At the r²SCAN level, the Mössbauer hyperfine parameters of 197Au in TiIrAuZn (P4mm) shows an Au quadrupole splitting of -0.37 mm/s, a Vzz at the Au nucleus of -3.47 ×10²¹ V/m² and a (Vxx − Vyy)/Vzz at the Au site of 0.00.
According to r2SCAN+rVV10, the Mössbauer hyperfine parameters of 193Ir in IrAsBr₂ (P3m1) has an Ir quadrupole splitting of -0.06 mm/s, a Vzz at the Ir nucleus of -0.40 ×10²¹ V/m² and a (Vxx − Vyy)/Vzz at the Ir site of 0.00.
At the r²SCAN level, the Mössbauer hyperfine parameters of 197Au in Au₂InAl₂ (P6₃/mmc) shows an Au quadrupole splitting of -1.14 mm/s, a Vzz at the Au nucleus of -10.7 ×10²¹ V/m² and a (Vxx − Vyy)/Vzz at the Au site of 0.00.
At the r²SCAN level, the 193Ir Mössbauer spectrum of AcIrSbO (P4/nmm) shows an Ir quadrupole splitting of 0.12 mm/s, a Vzz at the Ir nucleus of 0.81 ×10²¹ V/m² and a (Vxx − Vyy)/Vzz at the Ir site of 0.00.
At the r²SCAN level, the 197Au Mössbauer spectrum of Nb2PtAu2 (Immm) shows an Au quadrupole splitting of -0.37 mm/s, a Vzz at the Au nucleus of -3.25 ×10²¹ V/m² and a (Vxx − Vyy)/Vzz at the Au site of 0.61.
According to r²SCAN, the Mössbauer hyperfine parameters of 193Ir in Mg₃IrAl₃Ge₂ (P6̄2m) has an Ir quadrupole splitting of 1.44 mm/s, a Vzz at the Ir nucleus of 9.36 ×10²¹ V/m² and a (Vxx − Vyy)/Vzz at the Ir site of 0.00.
At the r²SCAN level, the Mössbauer hyperfine parameters of 193Ir in Ir₃Zn₄ (P6₃/m) shows an Ir quadrupole splitting of -0.38 mm/s, a Vzz at the Ir nucleus of -2.42 ×10²¹ V/m² and a (Vxx − Vyy)/Vzz at the Ir site of 0.29.
According to r²SCAN, the Mössbauer hyperfine parameters of 193Ir in SrIrO₃ (R3̄c) has an Ir quadrupole splitting of 1.07 mm/s, a Vzz at the Ir nucleus of 6.93 ×10²¹ V/m² and a (Vxx − Vyy)/Vzz at the Ir site of 0.00.
At the r²SCAN level, the Mössbauer hyperfine parameters of 197Au in Fe₂Pd₂Au (C2/m) shows an Au quadrupole splitting of 1.27 mm/s, a Vzz at the Au nucleus of 11.9 ×10²¹ V/m² and a (Vxx − Vyy)/Vzz at the Au site of 0.25.
At the r²SCAN level, the Mössbauer hyperfine parameters of 197Au in Sc₃Au₂Zn₇ (R3̄m) shows an Au quadrupole splitting of -0.57 mm/s, a Vzz at the Au nucleus of -5.41 ×10²¹ V/m² and a (Vxx − Vyy)/Vzz at the Au site of 0.00.
At the r²SCAN level, the Mössbauer hyperfine parameters of 193Ir in Rh₅IrB₄ (C2/m) shows an Ir quadrupole splitting of 1.68 mm/s, a Vzz at the Ir nucleus of 9.55 ×10²¹ V/m² and a (Vxx − Vyy)/Vzz at the Ir site of 0.96.
According to r²SCAN, the Mössbauer hyperfine parameters of 197Au in Ca₂Au₂Sn (Immm) has an Au quadrupole splitting of 3.83 mm/s, a Vzz at the Au nucleus of 36.0 ×10²¹ V/m² and a (Vxx − Vyy)/Vzz at the Au site of 0.17.